1. a-InGaZnO₄ cooled at a rate of 270 × 10¹² K/s, 12 O atoms (those within 4 Å of the defect) at an O vacancy (charge 0; the missing O was bonded to 1 Ga and 2 Zn; nearest metals Ga at 1.5 Å, Zn at 1.7 Å, Zn at 1.9 Å, Ga at 2.7 Å and Ga at 2.7 Å): DFT (r2SCAN) (remark: not checked against measurements; a learned potential made the glass; includes a lasting rearrangement of the glass) mean initial-state O 1s binding-energy shift (relative to the same atoms without the defect) 0.13 eV
2. dried a-SiO₂ slab with a free OH coverage of 1.4 nm⁻² and strained Si exposed at the surface, surface O atom (bonded to O and Si; 0.7 Å below the adsorbate-free surface's top heavy atom; one of 2 alike) beside reacted F2 (split into 2 × F (on Si)), surface coverage 0.69 nm⁻²: r2SCAN ΔSCF on r2SCAN+rVV10 geometries (remark: its lab check passed, but had no case like this; one small patch, and a learned potential made the glass; the surface is metastable, as it has a lower form; other products may be lower) initial-state part of the O 1s shift (relative to the substrate's own line) 1.55 eV
3. the reaction CHC(C)O* + O* → CC(C)O* + OH* on Ru(10-15): r2SCAN+rVV10//rev-vdW-DF2 (remark: not checked against measurements) reaction energy (each species adsorbed separately) 0.41 eV
4. (0001) face of beta-Si₃N₄ carrying 6.0 NH₂ sites and 6.0 NH sites per nm², band of the scissor of NH2 bonded to two Si (one mode per cell) at the reacting site after the step N-MoF5* + N2H4 → N-MoF4(NHNH2)* + HF (earlier: MoF6 binds at N-H and loses F as HF; one surface proton had also moved), A_cell = 1.5 nm²: DFT (PBEsol) (remark: not checked against measurements; the product may have lower forms) infrared intensity (per cell, field normal to the surface) 14 km/mol
5. substrate-free HfO₂ film with a thickness of 8 cation layers, cut parallel to the (101) plane of the polar Pca21 crystal, P ∥ c, 1 H₂O(ads) per face and 1 H⁺ transferred (+ face → − face) per 36 Å² cell: one-shot HSE06 on r2SCAN+rVV10 orbitals and geometries (remark: not checked against measurements; sensitive to the arrangement of H) change in ionisation energy from the bare film (from the bulk band edge, mean of both faces) -0.28 eV
6. P21/c HfO₂ with 6.25% of the cations replaced by Sc, charge-balanced by O vacancies at 1.56% site concentration, on a (001) polar-phase template at +3% epitaxial strain, in its own energetically favored orientation, one Hf₃₀Sc₂O₆₃ quasirandom configuration: r2SCAN+rVV10 (remark: not checked against measurements) mean static permittivity (at fixed strain) 17.5, static permittivity normal to the film (at fixed strain, with its long axis in the film's plane and its twofold axis in the film's plane) 19.1, mean optical permittivity 4.52, lowest principal static permittivity (at fixed strain) 15.1, middle principal static permittivity (at fixed strain) 18.3, highest principal static permittivity (at fixed strain) 19.2
7. the gas-phase ion-pair formation e⁻ + AcOEt → CH3CH2OCO⁺ + CH3⁻ + e⁻, parent molecule: ethyl acetate: ωB97M-V//ωB97X-D3(BJ) (remark: not checked against measurements) thermochemical threshold energy at 0 K 10.92 eV
8. unsupported (10-10) nanosheet of 6 cation layers taken from the wurtzite polymorph of AlN (P6_3mc), uncovered surfaces: r2SCAN+rVV10 (remark: this method missed its lab check) change from the bulk in the spacing between cation layers 1 and 2 (counted from the surface, mean of both faces) -2.7 %, change from the bulk in the spacing between cation layers 2 and 3 (counted from the surface, mean of both faces) -0.4 %, change from the bulk in the spacing between cation layers 3 and 4 (counted from the surface, mean of both faces) -0.1 %
9. zinc-blende Si₀.₅Ge₀.₅, Vac_{Ge}-Vac_{Si} pair, an ordered alloy, charge -2, spin 1, about Cs symmetry, nucleus: Si with 4 Ge at 2.40 to 2.42 Å, 8.06 Å from the atom with the most spin, mean of 2 alike: hybrid DFT (HSE06) net spin on the atom (in its Voronoi cell) 0.017 electrons, net s spin on the atom (in its PAW sphere) 0.001 electrons, net p spin on the atom (in its PAW sphere) 0.006 electrons
10. clean Si(001)-2×1, band of the bend of SiH bonded to three Si (2 modes per cell) at the reacting site after the step SnH4(g) → SnH3* + H* (at the two atoms of one dimer (bare Si and bare Si)), 2.4 nm² cell: DFT (PBEsol) (remark: not checked against measurements; the product may have lower forms; rough, from few k-points) infrared intensity (per cell, summed over both in-plane directions) 530 km/mol